Computed values

Formula	Symmetry	System	Theory	Remark	Result
monoclinic BiLu2AsO8	C2	biaxially strained by -2.4% in the (001) plane	DFT (r2SCAN)	doubtful: two programs disagree under PBEsol	shortest distance from As to its first shell of neighbours 1.689 Å
monoclinic As2Se3	P21/c	-	r²SCAN+D3(BJ)	-	shortest distance from As to its first shell of neighbours 2.390 Å; longest distance from As to its first shell of neighbours 2.447 Å
monoclinic Rb3BAs2	C2/c	-	hybrid DFT (HSE06)	-	shortest distance from As to its first shell of neighbours 1.871 Å; longest distance from As to its first shell of neighbours 1.871 Å
monoclinic Al3GaAs2PSb	Pm	-	hybrid DFT (HSE06)	-	shortest distance from As to its first shell of neighbours 2.452 Å; longest distance from As to its first shell of neighbours 2.517 Å
tetragonal K2CsAsO4	I-42m	at p = 2.5 GPa	DFT (r2SCAN)	doubtful: two programs disagree under PBEsol	shortest distance from As to its first shell of neighbours 1.696 Å; longest distance from As to its first shell of neighbours 1.696 Å
La4PAsSb2	P2/m	-	DFT (r2SCAN)	-	shortest distance from As to its first shell of neighbours 3.113 Å; longest distance from As to its first shell of neighbours 3.114 Å
monoclinic AlGa2InN2As2	Pm	-	DFT (r2SCAN)	-	shortest distance from As to its first shell of neighbours 2.342 Å; longest distance from As to its first shell of neighbours 2.520 Å
monoclinic Sn2Be2P3As	C2	-	DFT (r2SCAN)	-	shortest distance from As to its first shell of neighbours 2.277 Å; longest distance from As to its first shell of neighbours 2.277 Å
monoclinic B4N2AsP	Pm	-	DFT (r2SCAN)	-	shortest distance from As to its first shell of neighbours 1.945 Å; longest distance from As to its first shell of neighbours 2.029 Å
tetragonal bismuth orthoarsenate (BiAsO4)	I41/a	biaxially strained by -1.5% in the (110) plane	DFT (r2SCAN)	doubtful: two programs disagree under PBEsol	shortest distance from As to its first shell of neighbours 1.694 Å
monoclinic Al3PAsSb	Cm	-	DFT (r2SCAN)	-	shortest distance from As to its first shell of neighbours 2.462 Å; longest distance from As to its first shell of neighbours 2.476 Å
WAs2	C2/m	-	DFT (r2SCAN)	-	shortest distance from As to its first shell of neighbours 2.432 Å; longest distance from As to its first shell of neighbours 2.964 Å
monoclinic Bi6La3SbAs2	C2/m	-	DFT (r2SCAN)	-	shortest distance from As to its first shell of neighbours 3.169 Å; longest distance from As to its first shell of neighbours 3.622 Å